Crystal & Symmetry & Case & Method & Remark & Result \\
\hline
tetragonal YRu$_4$Pb$_6$ & #121 & - & PET-OMat-S (machine-learned potential) & - & Hill-averaged shear modulus G$_H$ 44.52 GPa; polycrystalline Young's modulus (Hill) 116.4 GPa; C11 173.4 GPa; C12 54.33 GPa; C13 74.15 GPa; C33 156.1 GPa \\
hexagonal Zr$_3$PtNiMnAl$_3$ & #174 & - & PBEsol & - & Hill-averaged shear modulus G$_H$ 66.09 GPa; polycrystalline Young's modulus (Hill) 173.4 GPa; C11 238.4 GPa; C12 94.44 GPa; C13 132.4 GPa; C33 187.2 GPa \\
Ba2CuO2F & R-3m & - & SevenNet-0 (machine-learned potential) & - & Hill-averaged shear modulus G$_H$ 9.23 GPa; polycrystalline Young's modulus (Hill) 25.90 GPa; C11 70.89 GPa; C12 57.03 GPa; C13 32.40 GPa; C33 45.11 GPa \\
tetragonal TaCu$_4$Al$_5$ & #123 & - & PET-OMat-S (machine-learned potential) & doubtful: it relaxed to a cell whose proportions differ from the given one's by over 8% & Hill-averaged shear modulus G$_H$ 38.05 GPa; polycrystalline Young's modulus (Hill) 103.5 GPa; C11 187.6 GPa; C12 89.72 GPa; C13 115.1 GPa; C33 122.9 GPa \\
tetragonal MgSc$_2$Rh & #123 & - & HSE06 & - & Hill-averaged shear modulus G$_H$ 33.24 GPa; polycrystalline Young's modulus (Hill) 86.86 GPa; C11 127.5 GPa; C12 69.39 GPa; C13 62.05 GPa; C33 72.55 GPa \\
ScNi2InN & P4/mmm & - & PET-OMat-S (machine-learned potential) & - & Hill-averaged shear modulus G$_H$ 54.94 GPa; polycrystalline Young's modulus (Hill) 145.0 GPa; C11 180.9 GPa; C12 126.1 GPa; C13 71.47 GPa; C33 317.2 GPa \\
tetragonal K$_2$NiCl$_5$ & #107 & constrained to the Rb$_2$NiCl$_5$ lattice & MACE-MPA-0 (machine-learned potential) & - & Hill-averaged shear modulus G$_H$ 6.35 GPa; polycrystalline Young's modulus (Hill) 15.63 GPa; C11 19.75 GPa; C12 4.03 GPa; C13 6.01 GPa; C33 15.46 GPa \\
trigonal Ta$_2$PdNi$_3$Al$_2$ & #156 & - & PET-OMat-S (machine-learned potential) & - & Hill-averaged shear modulus G$_H$ 82.61 GPa; polycrystalline Young's modulus (Hill) 215.6 GPa; C11 294.2 GPa; C12 134.2 GPa; C13 116.0 GPa; C33 340.4 GPa \\
trigonal TaNb$_3$C$_2$N$_2$ & #156 & - & MACE-MPA-0 (machine-learned potential) & - & Hill-averaged shear modulus G$_H$ 111.3 GPa; polycrystalline Young's modulus (Hill) 300.6 GPa; C11 519.1 GPa; C12 253.0 GPa; C13 211.2 GPa; C33 635.3 GPa \\
tetragonal CuAlBr$_4$ & #82 & constrained to the CuGaBr$_4$ lattice & AM05 & - & Hill-averaged shear modulus G$_H$ 5.69 GPa; polycrystalline Young's modulus (Hill) 13.36 GPa; C11 11.81 GPa; C12 0.54 GPa; C13 6.43 GPa \\
Ni2Cu5 & C2/c & - & EAM (force field) & - & Hill-averaged shear modulus G$_H$ 55.98 GPa; polycrystalline Young's modulus (Hill) 147.7 GPa; isotropic Poisson ratio (VRH) 0.319; v$_L$ (polycrystal) 4.897 km/s; polycrystalline shear wave velocity 2.525 km/s; θ$_D$ from the mean sound velocity 370.2 K \\
tetragonal Ta$_4$VMn$_5$ & #123 & - & PET-OMat-S (machine-learned potential) & - & Hill-averaged shear modulus G$_H$ 103.0 GPa; polycrystalline Young's modulus (Hill) 268.3 GPa; C11 427.4 GPa; C12 123.5 GPa; C13 126.9 GPa; C33 428.6 GPa \\
monoclinic CsBi$_2$NbSe$_6$ & #12 & - & SevenNet-l3i5 (machine-learned potential) & doubtful: it relaxed to a cell whose proportions differ from the given one's by over 8% & Hill-averaged shear modulus G$_H$ 4.32 GPa; polycrystalline Young's modulus (Hill) 11.61 GPa; isotropic Poisson ratio (VRH) 0.343; v$_L$ (polycrystal) 1.867 km/s; polycrystalline shear wave velocity 0.914 km/s; θ$_D$ from the mean sound velocity 92.67 K \\
VCoFe & P4/nmm & - & MACE-MPA-0 (machine-learned potential) & - & Hill-averaged shear modulus G$_H$ 61.01 GPa; polycrystalline Young's modulus (Hill) 165.3 GPa; C11 224.9 GPa; C12 185.5 GPa; C13 156.2 GPa; C33 259.0 GPa \\
CaCu2Sn2 & C2/m & - & SevenNet-0 (machine-learned potential) & - & Hill-averaged shear modulus G$_H$ 14.08 GPa; polycrystalline Young's modulus (Hill) 39.11 GPa; isotropic Poisson ratio (VRH) 0.388; v$_L$ (polycrystal) 3.525 km/s; polycrystalline shear wave velocity 1.506 km/s; θ$_D$ from the mean sound velocity 181.8 K \\
trigonal Pt$_4$Cu$_3$AgAs$_8$ & #164 & - & MACE-MPA-0 (machine-learned potential) & - & Hill-averaged shear modulus G$_H$ 24.51 GPa; polycrystalline Young's modulus (Hill) 67.91 GPa; C11 133.7 GPa; C12 90.31 GPa; C13 66.67 GPa; C33 173.6 GPa \\
tetragonal Be$_2$GeSiAs$_4$ & #82 & - & PET-OMat-S (machine-learned potential) & - & Hill-averaged shear modulus G$_H$ 52.50 GPa; polycrystalline Young's modulus (Hill) 126.6 GPa; C11 121.5 GPa; C12 46.99 GPa; C13 45.89 GPa; C33 125.2 GPa \\
AlB6As7 & R3 & - & PET-OMat-S (machine-learned potential) & - & Hill-averaged shear modulus G$_H$ 93.46 GPa; polycrystalline Young's modulus (Hill) 220.3 GPa; C11 246.9 GPa; C12 49.62 GPa; C13 43.31 GPa; C33 261.9 GPa \\
orthorhombic Gd$_3$Fe$_3$AlGa$_2$ & #38 & - & PET-OMat-S (machine-learned potential) & - & Hill-averaged shear modulus G$_H$ 28.36 GPa; polycrystalline Young's modulus (Hill) 75.51 GPa; isotropic Poisson ratio (VRH) 0.331; v$_L$ (polycrystal) 3.795 km/s; polycrystalline shear wave velocity 1.906 km/s; θ$_D$ from the mean sound velocity 238.3 K \\
triclinic Ba$_2$SiGeTe$_6$ & #2 & P$\bar{1}$ configuration, 100% heteroatomic pairs & SevenNet-l3i5 (machine-learned potential) & - & Hill-averaged shear modulus G$_H$ 5.61 GPa; polycrystalline Young's modulus (Hill) 15.02 GPa; frequency of the highest optical mode at Γ in the computed cell 330.9 cm-1; energy per atom referenced to the P1 atomic arrangement -7.737 meV atom⁻¹; isotropic Poisson ratio (VRH) 0.339; v$_L$ (polycrystal) 2.189 km/s \\
Rh4Ir & R-3m & - & PET-OMat-S (machine-learned potential) & - & Hill-averaged shear modulus G$_H$ 154.5 GPa; polycrystalline Young's modulus (Hill) 387.4 GPa; C11 491.3 GPa; C12 161.0 GPa; C13 137.2 GPa; C33 505.8 GPa \\
Zr4C2AsO & R-3m & - & SevenNet-l3i5 (machine-learned potential) & - & Hill-averaged shear modulus G$_H$ 67.36 GPa; polycrystalline Young's modulus (Hill) 180.8 GPa; C11 289.4 GPa; C12 139.4 GPa; C13 150.3 GPa; C33 259.8 GPa \\
cubic MgZrCoIn & #216 & constrained to the MgZrIrIn lattice & SevenNet-0 (machine-learned potential) & - & Hill-averaged shear modulus G$_H$ 12.81 GPa; polycrystalline Young's modulus (Hill) 36.70 GPa; C11 98.53 GPa; C12 85.81 GPa; C44 20.42 GPa; isotropic Poisson ratio (VRH) 0.432 \\
monoclinic AuInSn & #12 & - & PET-OMat-S (machine-learned potential) & - & Hill-averaged shear modulus G$_H$ 5.14 GPa; polycrystalline Young's modulus (Hill) 14.90 GPa; isotropic Poisson ratio (VRH) 0.448; v$_L$ (polycrystal) 2.418 km/s; polycrystalline shear wave velocity 0.745 km/s; θ$_D$ from the mean sound velocity 85.60 K \\